{"compound": "Zr2IrPtSi2", "space_group": "Pmn2_1, orthorhombic", "system": "(100)-oriented surface, 7.8 Å thick", "method": "HSEsol", "remark": "doubtful: it includes the strain energy of another functional's geometry", "surface energy [J/m2]": 2.79}
{"compound": "Co2NiCu5", "space_group": "Pmm2, orthorhombic", "system": "neutral Ni monovacancy (V(Ni)), 32-atom simulation cell", "method": "DFT-PBEsol", "density of states within about 0.4 eV of the Fermi level [states/eV per atom]": 0.762, "spin polarisation near the Fermi level [%]": -42.85, "net spin moment of the cell [μB]": 13.02, "largest spin moment on one atom [μB]": 1.629}
{"compound": "MgCd6ZnSe8", "space_group": "I-4m2, tetragonal", "system": "neutral Cd monovacancy (V(Cd)), relative to the pure elements, supercell of 32 atoms", "method": "MACE-MPA-0 (machine-learned potential)", "formation energy [eV]": 2.09}
{"compound": "TiTa2W2Mo4", "space_group": "C2/m, monoclinic", "system": "(001)-oriented surface, 13.4 Å thick", "method": "DFT-HSE06", "work function [eV]": 4.74}
{"compound": "AuIn2", "space_group": "Fm-3m", "system": "Be substituting for In, 1 in 16", "method": "DFT-HSE06", "remark": "doubtful", "density of states within about 0.4 eV of the Fermi level [states/eV per atom]": 0.258}
{"compound": "Ti4Mo3", "space_group": "R-3m", "system": "(10-11) surface, 11.3 Å film", "method": "vdW-DF3-opt1", "work function [eV]": 3.48}
{"compound": "CaZrCu2", "space_group": "P4/mmm, tetragonal", "method": "DFT-r2SCAN", "density of states within about 0.4 eV of the Fermi level [states/eV per atom]": 0.767}
{"compound": "wurtz-stannite Ag2ZnSiS4", "system": "(110)-oriented surface, 10.0 Å thick", "experiment": "bulk Ag2ZnSiS4 (Pc): optical gap = 3.28 eV", "method": "DFT-HSE06", "computed band gap [eV]": 3.09}